At the RPBE//r2SCAN+rVV10 level, the reaction Ru(chd)(CO)2* + H2 → Ru(chd)(CO)(H2)* + CO on TiN(111), with a full layer of O in the places of the next N, and H on one O in three, carrying the product of Ru(chd)(CO)3 → Ru(chd)(CO)2* + CO (A = 0.93 nm² per cell) (remark: not checked against measurements; the ligand could probably leave far faster unaided; the saddle may be that of another motion) shows a reaction barrier from the adsorbed state of 1.70 eV, an apparent activation energy relative to the separated reactants of 1.70 eV and a greatest barrier out of a local minimum on the reaction path of 2.06 eV.

According to ωB97M-V//r2SCAN+rVV10, the reaction O-H* + Si3H8 → O-SiH(SiH3)2* + H2 on amorphous HfO2 with 6.7 OH per nm² (1.19 nm² cell) (remark: r2SCAN+rVV10 missed its lab check on barriers; one patch of a glass that a learned potential made) has a reaction barrier from the adsorbed state of 1.13 eV and an apparent activation energy relative to the separated reactants of 0.25 eV.